Crystal  Symmetry  System  Theory  Remark  Result
Ir2PtNi  I-4m2  -0.75% biaxial strain in the (001) plane  PET-OMat-S (machine-learned potential)  -  lowest optical phonon at the zone centre (negative if imaginary) 127.7 cm⁻¹
TeSe2  R-3m  [1-100] axis strained uniaxially by +0.5%  r2SCAN+D3(BJ)  -  lowest optical phonon at the zone centre (negative if imaginary) 73.75 cm⁻¹
BaAg2Si2  I4/mmm  -1% biaxial strain in the (110) plane  r2SCAN meta-GGA  -  lowest optical phonon at the zone centre (negative if imaginary) 65.20 cm⁻¹
Sn4SSe3  R-3m  -  PET-OMat-S (machine-learned potential)  -  lowest optical phonon at the zone centre (negative if imaginary) -40.24 cm⁻¹
rutile IrO2  -  -  optB88-vdW  doubtful: the result may have an error that comes from the set-up or the analysis  lowest optical phonon at the zone centre (negative if imaginary) 79.17 cm⁻¹
Sn3Ca2  Immm  -  HSE06 hybrid DFT  -  lowest optical phonon at the zone centre (negative if imaginary) 51.87 cm⁻¹
K2ZnGeO4  I-4  on the lattice of K2CdGeO4  DFT (PBEsol)  -  lowest optical phonon at the zone centre (negative if imaginary) 58.24 cm⁻¹; mean electronic relative permittivity 3.182; long-wavelength refractive index (mean over directions) 1.784; birefringence (extraordinary less ordinary index) -0.025
Ga5P2As2Sb  R3m  +1% biaxial strain in the (10-10) plane, other dimensions held  r2SCAN meta-GGA  -  lowest optical phonon at the zone centre (negative if imaginary) 41.81 cm⁻¹
Mg2Zn2STe2Se  Pm  on the lattice of Cd2Zn2STe2Se  DFT (PBEsol)  -  lowest optical phonon at the zone centre (negative if imaginary) 40.84 cm⁻¹
RhAu3  Pm-3m  -  DFT (PBEsol)  -  lowest optical phonon at the zone centre (negative if imaginary) 100.0 cm⁻¹
ordered Sn0.375Si0.625  P-43m  -  PET-OMat-S (machine-learned potential)  -  lowest optical phonon at the zone centre (negative if imaginary) 67.80 cm⁻¹
Ga4N2PAs  R3m  -  DFT (PBEsol)  -  lowest optical phonon at the zone centre (negative if imaginary) 53.46 cm⁻¹
Na2RbCsS2  P4mm  -  DFT (PBEsol)  -  lowest optical phonon at the zone centre (negative if imaginary) 58.56 cm⁻¹
CsLiGeF6  P312  -  optB88-vdW  -  lowest optical phonon at the zone centre (negative if imaginary) 55.73 cm⁻¹
AlP3  R-3m  -  PET-MAD-S 1.6 (machine-learned potential)  -  lowest optical phonon at the zone centre (negative if imaginary) 153.8 cm⁻¹
R-Nb2O5  -  [001] axis strained uniaxially by -3%  r2SCAN+D3(BJ)-ATM  doubtful  lowest optical phonon at the zone centre (negative if imaginary) 37.28 cm⁻¹
Zn4RuMn  P4/mmm  -  r2SCAN meta-GGA  doubtful: it relaxed to a cell whose proportions differ from the given one's by over 8%  lowest optical phonon at the zone centre (negative if imaginary) 100.4 cm⁻¹
GaKSSe  C2/m  -  r2SCAN+rVV10  -  lowest optical phonon at the zone centre (negative if imaginary) -46.87 cm⁻¹
NbAgCo3Ni  R3m  -  DFT (PBEsol)  -  lowest optical phonon at the zone centre (negative if imaginary) 130.2 cm⁻¹
PdGeS4  C2/m  -  rVV10  -  lowest optical phonon at the zone centre (negative if imaginary) 119.6 cm⁻¹
Ta2BaO6  C2/m  -  r2SCAN meta-GGA  -  lowest optical phonon at the zone centre (negative if imaginary) 79.55 cm⁻¹; mean electronic relative permittivity 3.658; long-wavelength refractive index (mean over directions) 1.913
ordered Si0.5Ge0.5  Fmmm  2 GPa  DFT-LDA  -  lowest optical phonon at the zone centre (negative if imaginary) 96.91 cm⁻¹
ordered Si0.5Sn0.5O2  P2_1/c  -  r2SCAN meta-GGA  -  lowest optical phonon at the zone centre (negative if imaginary) 145.6 cm⁻¹; mean lattice thermal conductivity at 300 K 12.64 W/(m K); mean lattice thermal conductivity at 300 K with a single isotope of each element 12.90 W/(m K)
MgTe  R3m  +1% (0001) biaxial strain  DFT (PBEsol)  -  lowest optical phonon at the zone centre (negative if imaginary) 34.21 cm⁻¹; mean lattice thermal conductivity at 300 K 8.387 W/(m K); lattice thermal conductivity across the c axis at 300 K 8.518 W/(m K); lattice thermal conductivity along the c axis at 300 K 8.125 W/(m K); mean lattice thermal conductivity at 300 K with a single isotope of each element 8.627 W/(m K)